| Formula | Case | Theory | Remark | Result |
|---|---|---|---|---|
| uncovered (0001) face of ruthenium | surface Ru atom (bonded to 9 Ru, and to Cl of the adsorbate; level with the adsorbate-free surface's top heavy atom; one of 3 alike) beside reacted SiHCl3 (split into Cl2Si (on Ru), H (on Ru) and Cl (on Ru)), adsorbate coverage of 0.99 per nm² | RPBE ΔSCF on r2SCAN+rVV10 geometries | its lab check passed, but had no case like this; other products may be lower | Ru 3d5/2 BE (vs. E$_F$, one-point calibration to experiment) 279.76 eV; ΔBE(Ru 3d5/2) vs. the substrate peak -0.24 eV |
| bare RuAl(110) surface | surface Ru atom (bonded to 6 Al and 4 Ru, and to Ga of the adsorbate; level with the adsorbate-free surface's top heavy atom) beside reacted GaCl3 (split into ClGa (on Ru) and 2 × Cl (on Al and Ru)), adsorbate coverage of 1.00 per nm² | PBEsol ΔSCF on r2SCAN+rVV10 geometries | its lab check passed, but had no case like this; its calibration, in a metal, may not carry over; other products may be lower | Ru 3d5/2 BE (vs. E$_F$, one-point calibration to experiment) 278.68 eV |